First-principles data

At the r2SCAN level, V₂Mn₂₁C₆ (P1, no. 1) shows a formation energy per atom of 0.0 eV atom⁻¹.
According to r2SCAN, Er₂Au₂In (P4/mbm, no. 127) has a formation energy per atom of -0.9 eV atom⁻¹.
At the r2SCAN+rVV10 level, Cs3Rb2I5 (C2/m) shows a formation energy per atom of -1.7 eV atom⁻¹.
At the r2SCAN+rVV10 level, SrNdAuTe₃ (Cmcm, no. 63) shows a formation energy per atom of -1.4 eV atom⁻¹.
According to r2SCAN, NaAsTeO5 (P-1) has a formation energy per atom of -1.4 eV atom⁻¹.
According to r2SCAN, LaNiPdSnSb (P4/nmm, no. 129) has a formation energy per atom of -0.8 eV atom⁻¹.
According to r2SCAN, Zr₃MoAl₈ (R3m, no. 160) has a formation energy per atom of -0.5 eV atom⁻¹.
At the r2SCAN level, ScPd₅Ge (P4/mmm, no. 123) shows a formation energy per atom of -0.8 eV atom⁻¹.
According to r2SCAN, Ti₆Mn₅Pt (Immm, no. 71) has a formation energy per atom of -0.3 eV atom⁻¹.
According to r2SCAN, Pd₂CuZn (Fm-3m, no. 225) has a formation energy per atom of -0.4 eV atom⁻¹.
According to r2SCAN+rVV10, Y₄SbTe₃ (Cmmm, no. 65) has a formation energy per atom of -1.5 eV atom⁻¹.
According to r2SCAN+U, Mg₁₄MnVO₁₆ (P4/mmm, no. 123) has a formation energy per atom of -2.9 eV atom⁻¹.
According to r2SCAN, AgMnTiS₄ (Imma, no. 74) has a formation energy per atom of -1.0 eV atom⁻¹.
According to r2SCAN, Y₄InSnN (Cmcm, no. 63) has a formation energy per atom of -1.1 eV atom⁻¹.
According to r2SCAN+rVV10, telluronevskite (Bi₃TeSe₂) has a formation energy per atom of -0.3 eV atom⁻¹.
According to r2SCAN+rVV10, C₈H₁₀Cl₂N₆Zn (C2/c, no. 15) has a formation energy per atom of -0.2 eV atom⁻¹.
At the r2SCAN level, Sr₂PtTeO₆ (C2/m, no. 12) shows a formation energy per atom of -2.0 eV atom⁻¹.
According to r2SCAN, SrCa5Mg3 (P63/mcm) has a formation energy per atom of 0.0 eV atom⁻¹.
According to r2SCAN, LaNiPdGe₂ (I-4m2, no. 119) has a formation energy per atom of -0.8 eV atom⁻¹.
According to r2SCAN, Sr3EuRhO6 (R-3c) has a formation energy per atom of -2.6 eV atom⁻¹.
At the r2SCAN level, Cr₄TiSe₈ (P-3m1, no. 164) shows a formation energy per atom of -0.9 eV atom⁻¹.
At the r2SCAN level, CrPd₆Cu (P4/mmm, no. 123) shows a formation energy per atom of -0.1 eV atom⁻¹.
According to r2SCAN+rVV10, Cs₃CaIn₃I₈ (R-3m, no. 166) has a formation energy per atom of -1.2 eV atom⁻¹.
According to r2SCAN+rVV10, Ag₂Hg₂I₃ (C2/m, no. 12) has a formation energy per atom of -0.1 eV atom⁻¹.
At the r2SCAN+U level, natrochalcite (NaCu₂H₃S₂O₁₀) shows a formation energy per atom of -1.4 eV atom⁻¹.
At the r2SCAN level, Sr8Pd2Pt (C2/m) shows a formation energy per atom of -0.4 eV atom⁻¹.
At the r2SCAN level, KLi₆ZrO₆ (R-3m, no. 166) shows a formation energy per atom of -2.3 eV atom⁻¹.
At the r2SCAN level, NaLi2RhF6 (R3) shows a formation energy per atom of -2.6 eV atom⁻¹.
According to r2SCAN, VPtGa (P2₁/m, no. 11) has a formation energy per atom of -0.6 eV atom⁻¹.
At the r2SCAN level, Sc2Pt5Au (Pbam) shows a formation energy per atom of -1.1 eV atom⁻¹.
According to r2SCAN, PrPtSn (P-62m, no. 189) has a formation energy per atom of -1.1 eV atom⁻¹.
At the r2SCAN+rVV10 level, Ba3CeSe7 (Imm2) shows a formation energy per atom of -1.9 eV atom⁻¹.